First-principles data

When monoclinic Ba₃PdPt₂Mn₃Ga₃ (Cm) is calculated with SevenNet-l3i5 (machine-learned potential), the highest Γ-point phonon frequency of the simulation cell is 229.4 cm⁻¹ and the BaPdMnGa–BaPtMnGa mixing energy (R3m endmembers as reference) is -2.077 meV per atom.
We ran MACE-MPA-0 (machine-learned potential) on HgPbGe4Se4Te2 (Cm) and found that its highest Γ-point phonon frequency of the simulation cell is 180.0 cm⁻¹.
When tetragonal Ca₂Au₁₀AlGa (P4̄m2) is calculated with PET-OMAD-S (machine-learned potential), the highest Γ-point phonon frequency of the simulation cell is 264.7 cm⁻¹ and the CaAu₅Ga–CaAu₅Al mixing energy (I4̄m2 endmembers as reference) is -0.882 meV per atom.
We ran PET-OMAD-S (machine-learned potential) on SrSnSeS (Cm) and found that its highest Γ-point phonon frequency of the simulation cell is 228.9 cm⁻¹.
When monoclinic HfZr₃Cl₈ (Cm) is calculated with rVV10, the highest Γ-point phonon frequency of the simulation cell is 323.9 cm⁻¹ and the ZrCl₂–HfCl₂ mixing energy (Fmm2 endmembers as reference) is -0.071 meV per atom.
When tetragonal SrPb₃Ba₂B₂N₆ (I4mm) is calculated with PET-MAD-S 1.6 (machine-learned potential), the highest Γ-point phonon frequency of the simulation cell is 1650 cm⁻¹.
We ran GGA-PBEsol on monoclinic HfTi₁₁N₁₆ (Pm) and found that its highest Γ-point phonon frequency of the simulation cell is 793.6 cm⁻¹.
We ran MACE-MPA-0+D3(BJ) (machine-learned potential) on orthorhombic Al₃InO₄ (Amm2) and found that its highest Γ-point phonon frequency of the simulation cell is 675.9 cm⁻¹.
We ran GGA-PBEsol on monoclinic SrPbCu₄O₆ (C2/m) (remark: doubtful: it relaxed to a cell whose proportions differ from the given one's by over 8%) and found that its highest Γ-point phonon frequency of the simulation cell is 597.7 cm⁻¹ and its SrCu₂O₃–PbCu₂O₃ mixing energy (Cmmm endmembers as reference) is -4.635 meV per atom.
When orthorhombic V₂AlFe₅ (C222) is calculated with MACE-MPA-0 (machine-learned potential), the highest Γ-point phonon frequency of the simulation cell is 332.9 cm⁻¹.
When monoclinic Sb₂Te₃Se₂ (Cm) is calculated with SevenNet-l3i5+D3(BJ) (machine-learned potential) (remark: doubtful: it relaxed to a cell whose proportions differ from the given one's by over 8%), the highest Γ-point phonon frequency of the simulation cell is 199.5 cm⁻¹ and the Sb₂Te₅–Sb₂Se₅ mixing energy (C2/m endmembers as reference) is 6.890 meV per atom.
We ran PET-OMat-S+D3(BJ) (machine-learned potential) on monoclinic HgZn₄Se₃STe (Pm) and found that its highest Γ-point phonon frequency of the simulation cell is 299.0 cm⁻¹ and its HgZn₄Se₄Te–HgZn₄S₄Te mixing energy (R3m endmembers as reference) is 6.756 meV per atom.
When Mg2Zn2SnHg3Te8 (C2) is calculated with PET-OMAD-S (machine-learned potential), the highest Γ-point phonon frequency of the simulation cell is 242.0 cm⁻¹ and the MgZnHg₂Te₄–MgZnSn₂Te₄ mixing energy (I4̄2m endmembers as reference) is 4.080 meV per atom.
When orthorhombic Cs₂Zn₇CdP₂As₄ (Fmm2) is calculated with SevenNet-l3i5 (machine-learned potential), the highest Γ-point phonon frequency of the simulation cell is 215.0 cm⁻¹ and the CsZn₄PAs₂–CsCd₄PAs₂ mixing energy (P4/mmm endmembers as reference) is 6.846 meV per atom.
We ran GGA-PBEsol on tetragonal InGaS₂ (I4/mcm) and found that its highest Γ-point phonon frequency of the simulation cell is 384.8 cm⁻¹.
When CaGa2AsPO7 (R3) is calculated with MACE-MPA-0 (machine-learned potential), the highest Γ-point phonon frequency of the simulation cell is 915.3 cm⁻¹ and the CaGa₂As₂O₇–CaGa₂P₂O₇ mixing energy (R32 endmembers as reference) is -7.488 meV per atom.
We ran PET-OMat-S (machine-learned potential) on hexagonal Sr₆CuAg₅Zn₆ (P6̄2m) and found that its highest Γ-point phonon frequency of the simulation cell is 151.5 cm⁻¹ and its SrAgZn–SrCuZn mixing energy (P6̄2m endmembers as reference) is -4.610 meV per atom.
When tetragonal LuSbO₄ (P4/nbm) is calculated with MACE-MPA-0 (machine-learned potential), the highest Γ-point phonon frequency of the simulation cell is 705.5 cm⁻¹.
We ran SevenNet-0 (machine-learned potential) on monoclinic Pd₃Te₃Se (Cm) (remark: doubtful: it relaxed to a cell whose proportions differ from the given one's by over 8%) and found that its highest Γ-point phonon frequency of the simulation cell is 142.7 cm⁻¹ and its Pd₃Te₄–Pd₃Se₄ mixing energy (C2/m endmembers as reference) is -7.242 meV per atom.
When orthorhombic Rb₂Ag₂HfTe₄ (C222) is calculated with PET-OMat-S (machine-learned potential), the highest Γ-point phonon frequency of the simulation cell is 184.0 cm⁻¹.
We ran PET-MAD-S 1.6 (machine-learned potential) on monoclinic Ca₆La₃AlGa₂N₃ (C2/m) and found that its highest Γ-point phonon frequency of the simulation cell is 389.6 cm⁻¹ and its Ca₂LaAlN–Ca₂LaGaN mixing energy (P4/mmm endmembers as reference) is 0.489 meV per atom.
When tetragonal Cs₂RbTcO₄ (I4̄2m) is calculated with GGA-PBEsol, the highest Γ-point phonon frequency of the simulation cell is 784.1 cm⁻¹.
We ran MACE-MPA-0 (machine-learned potential) on La3ScAl4O12 (Im-3m) and found that its highest Γ-point phonon frequency of the simulation cell is 729.6 cm⁻¹.
When orthorhombic La₄Ag₃AuSi₄ (Imm2) is calculated with PET-OMAD-S (machine-learned potential), the highest Γ-point phonon frequency of the simulation cell is 279.4 cm⁻¹.
When monoclinic La₂Pd₂Al₃GaGe₂ (C2) is calculated with SevenNet-0 (machine-learned potential), the highest Γ-point phonon frequency of the simulation cell is 341.2 cm⁻¹ and the LaPdGa₂Ge–LaPdAl₂Ge mixing energy (Imm2 endmembers as reference) is 3.177 meV per atom.
When tetragonal Fe₉Se₂S₆ (I4/mmm) is calculated with SevenNet-l3i5 (machine-learned potential), the highest Γ-point phonon frequency of the simulation cell is 411.2 cm⁻¹.
When orthorhombic SrPb₂Zr₃F₁₈ (Immm) is calculated with SevenNet-0+D3(BJ) (machine-learned potential), the highest Γ-point phonon frequency of the simulation cell is 606.5 cm⁻¹ and the SrZrF₆–PbZrF₆ mixing energy (Fm3̄m endmembers as reference) is 0.530 meV per atom.
When rhombohedral Pt₆S₇O (R32) is calculated with SevenNet-l3i5 (machine-learned potential), the highest Γ-point phonon frequency of the simulation cell is 433.8 cm⁻¹.
When tetragonal SrAlGa₅ (P4mm) is calculated with MACE-MPA-0 (machine-learned potential), the highest Γ-point phonon frequency of the simulation cell is 282.7 cm⁻¹.
When ScTaO4 (I41/a) is calculated with SevenNet-0 (machine-learned potential), the highest Γ-point phonon frequency of the simulation cell is 773.8 cm⁻¹.
When orthorhombic Fr₂NiHF₃ (Fmm2) is calculated with PET-MAD-S 1.6 (machine-learned potential), the highest Γ-point phonon frequency of the simulation cell is 1930 cm⁻¹ and the Fr₂NiH₄–Fr₂NiF₄ mixing energy (I4/mmm endmembers as reference) is -20.36 meV per atom.
We ran MACE-MPA-0 (machine-learned potential) on trigonal TiMnCrO₆ (P312) (remark: not the ground state) and found that its highest Γ-point phonon frequency of the simulation cell is 626.8 cm⁻¹ and its TiMn₂O₆–TiCr₂O₆ mixing energy (P3̄1m endmembers as reference) is -1.709 meV per atom.